Computed values

## indium gallium arsenide InGa<sub>2</sub>As<sub>3</sub> (Imm2, No. 44), (100) surface plane, 8.1 Å film
DFT (LDA) results
electron affinity χ: 4.2 eV

## Ta2O5 (Cmmm), (010) surface, 6.4 Å film
DFT-r2SCAN results
electron affinity χ: 3.4 eV
measured: Ta2O5 (phase not stated): electron affinity = 3.3 eV

## lithium hafnium nitride Li<sub>2</sub>HfN<sub>2</sub> (P-3m1, No. 164), (10-11) surface plane, 5.0 Å film
PBE0@PBE results
electron affinity χ: 0.8 eV

## hafnium zirconium oxide HfZrO<sub>4</sub> (Pmmn, No. 59), (010) surface plane, 3.6 Å film
DFT-PBE results
electron affinity χ: 2.5 eV

## Sn2SSe (Pmc21), sheet, 3 layers
rev-vdW-DF2 results
remark: doubtful
electron affinity χ: 3.6 eV

## In<sub>2</sub>AsP(11-20) slab (P3m1, No. 156), 4.2 Å film
BLYP results
electron affinity χ: 3.3 eV

## indium aluminum phosphide In<sub>2</sub>AlP<sub>3</sub> (P-3m1, No. 164), (10-10) surface plane, 6.6 Å film
DFT-r2SCAN results
electron affinity χ: 4.2 eV

## Ga2SeS (R3m), sheet, 2 layers
DFT-PBE results
remark: doubtful
electron affinity χ: 3.5 eV

## hexagonal delafossite CuScO<sub>2</sub>(11-20) slab, 8.1 Å film
DFT-PBE results
electron affinity χ: 2.1 eV

## Al<sub>5</sub>NP<sub>4</sub>(100) slab (Imm2, No. 44), 7.5 Å film
PBE+D3(BJ) results
electron affinity χ: 4.2 eV

## HfTiN<sub>2</sub>Cl<sub>2</sub> (Pmm2, No. 25), ultrathin sheet, 2 layers
rev-vdW-DF2 results
remark: doubtful
electron affinity χ: 5.2 eV

## Ge<sub>2</sub>SSe (Pmc2<sub>1</sub>, No. 26), ultrathin sheet, 2 layers
DFT (LDA) results
remark: doubtful
electron affinity χ: 3.7 eV

## W2S3Se (Pm), sheet, 2 layers
vdW-DF-C09 results
remark: doubtful
electron affinity χ: 3.8 eV

## ZnSiCS, (11-20) surface slab, about 8 Å thick (on the ordered crystal's own axes), with O for the outermost S
HSE06@PBE results
electron affinity χ: 3.7 eV

## HfTiO4 (P21/m), (010) surface, 5.5 Å film
LDA+U results
electron affinity χ: 3.7 eV

## CdTiBrCl<sub>5</sub>, ultrathin sheet
AM05 results
electron affinity χ: 5.6 eV

## Sb<sub>2</sub>Te<sub>3</sub>, ultrathin sheet
HSEsol results
electron affinity χ: 4.4 eV

## Bi2InSbS2Te4 (Pm), sheet, 1 layer
DFT (LDA) results
remark: doubtful
electron affinity χ: 4.6 eV

## alpha-cadmium(II) sulfate, (100) face, 9.8 Å slab
DFT-PBEsol results
electron affinity χ: 4.7 eV

## GeSi<sub>3</sub>(11-20) slab (P3m1, No. 156), 3.9 Å film, hydrogen-capped
DFT-HSE06 results
electron affinity χ: 2.3 eV

## BN(110) slab (F-43m, No. 216), 6.4 Å film
DFT-PBE results
electron affinity χ: 4.3 eV
measured: BN (cubic, F-43m): electron affinity = -0.3 eV

## SiSn(001) slab (Pmma, No. 51), 6.1 Å film, hydrogen-capped
DFT-r2SCAN results
electron affinity χ: 4.0 eV

## scandium indium nitride ScInN<sub>2</sub>, (11-20) surface slab, about 7 Å thick, with Y for the outermost Sc
HSEsol results
electron affinity χ: 2.7 eV

## InGaPAs (Pm), (010) surface, 6.1 Å film
DFT-PBE results
electron affinity χ: 4.5 eV

## Al<sub>2</sub>AsP(11-20) slab (P3m1, No. 156), 5.9 Å film
DFT (LDA) results
electron affinity χ: 4.6 eV

## GeTe, (11-20) surface slab, about 8 Å thick, with Pb for the outermost Ge
DFT-PBE results
electron affinity χ: 3.6 eV

## In<sub>4</sub>GaAs<sub>4</sub>Sb(11-20) slab (R3m, No. 160), 4.3 Å film
DFT-PBE results
electron affinity χ: 3.6 eV

## YScN2 (P4/nmm), (100) surface, 8.4 Å film
DFT-HSE06 results
electron affinity χ: 2.5 eV

## CdHgTe2 (P3m1), (11-20) surface, 9.2 Å film
DFT-PBEsol results
electron affinity χ: 4.0 eV

## indium aluminum oxide InAlO<sub>3</sub> (R3c, No. 161), (11-20) surface plane, 10.4 Å film
RPBE results
electron affinity χ: 4.6 eV

## lead tin sulfide PbSnS<sub>2</sub> (R-3m, No. 166), (10-10) surface plane, 7.3 Å film
DFT-HSE06 results
electron affinity χ: 4.1 eV

## Ca<sub>2</sub>NCl(11-20) slab (P-3m1, No. 164), 7.2 Å film
DFT-PBEsol results
electron affinity χ: 0.8 eV